Calculated properties

* hydroxylated monoclinic HfO2(-111) surface with 2.3 terminal and 2.3 bridging OH groups per nm², reaction [C6H5N]H* + Ru(EtCp)2 → [C6H5N]Ru(EtCp)* + EtCpH (Ru(EtCp)2 = bis(ethylcyclopentadienyl)ruthenium) at a full inhibitor layer of aniline (bound by aniline + OH* → C6H6N* + H2O; 4.6 per nm²), cell footprint 1.31 nm²: rev-vdW-DF2//r2SCAN+rVV10 (remark: not checked against measurements; from a constrained structure, not a true saddle) transition-state energy (relative to the separated reactants) 10.04 eV, activation barrier (from the adsorbed state) 10.59 eV
* clean ruthenium (0001) surface, reaction [C6H4FN]H* + Ru(EtCp)2 → [C6H4FN]Ru(EtCp)* + EtCpH (Ru(EtCp)2 = bis(ethylcyclopentadienyl)ruthenium) at a full inhibitor layer of FC6H4NH2 (bound by FC6H4NH2 → C6H5NF* + ½ H2; 2.5 per nm²), cell footprint 1.57 nm²: optB88-vdW//r2SCAN+rVV10 (remark: not checked against measurements) transition-state energy (relative to the separated reactants) 1.57 eV, activation barrier (from the adsorbed state) 2.57 eV, reaction energy (from the separated reactants to the adsorbed products) 0.91 eV, reaction energy (from the separated reactants to the separated products) 0.45 eV
* (101)-oriented α-cristobalite SiO2 with single ≡Si–OH groups at a surface concentration of 4.9 nm⁻², reaction O-H* + MoCl5 → O-MoCl4* + HCl at a full inhibitor layer of (dimethylamino)trimethylsilane (bound by SiMe3(NMe2) + H* → SiC3H9* + C2H7N; 2.5 per nm²), cell footprint 1.63 nm²: r2SCAN+rVV10 (remark: not checked against measurements) transition-state energy (relative to the separated reactants) 1.33 eV, activation barrier (from the adsorbed state) 1.81 eV, shift of the transition-state energy by the inhibitor (inhibited less uninhibited surface, each at its best site) 2.32 eV, reaction energy (from the separated reactants to the adsorbed products) 0.80 eV, reaction energy (from the separated reactants to the separated products) 0.43 eV
* clean tungsten (110) surface, reaction SiH(NMe2)3 → Si(NMe2)3* + H* (SiH(NMe2)3 = tris(dimethylamino)silane) at a full inhibitor layer of butanethiol (bound by BuSH → C4H9S* + ½ H2; 6.1 per nm²), cell footprint 1.48 nm²: optB88-vdW//r2SCAN+rVV10 (remark: not checked against measurements; from a constrained structure, not a true saddle; the inhibitors move aside, over an unknown barrier) transition-state energy (relative to the separated reactants) 7.83 eV, activation barrier (from the adsorbed state) 8.47 eV
* bare TiN(100) slab, reaction ZrCp(NMe2)3 → Zr(C5H5)(NMe2)2* + NMe2* (ZrCp(NMe2)3 = (cyclopentadienyl)tris(dimethylamido)zirconium) at a full inhibitor layer of butanethiol (bound by BuSH → C4H9S* + ½ H2; 5.6 per nm²), less one molecule per cell,, cell footprint 1.78 nm²: r2SCAN+rVV10 (remark: not checked against measurements; from a constrained structure, not a true saddle; the inhibitors move aside, over an unknown barrier; the reference layer relaxed to a lower form) transition-state energy (relative to the separated reactants) 4.77 eV, shift of the transition-state energy by the inhibitor (inhibited less uninhibited surface, each at its best site) 6.41 eV
* clean copper (111) surface, reaction AlHMe2 → AlHMe* + Me* (AlHMe2 = hydridodimethylaluminium) at a full inhibitor layer of aniline (bound by aniline → C6H6N* + ½ H2; 5.4 per nm²), cell footprint 1.48 nm²: rev-vdW-DF2//r2SCAN+rVV10 (remark: not checked against measurements; an inhibitor lifts off the surface, over an unknown barrier; from a constrained structure, not a true saddle; includes a rearrangement of the surface; other bonds change too; the inhibitors move aside, over an unknown barrier; the top may be a constrained point on the way into the layer) transition-state energy (relative to the separated reactants) 0.39 eV, shift of the transition-state energy by the inhibitor (inhibited less uninhibited surface, each at its best site) 1.24 eV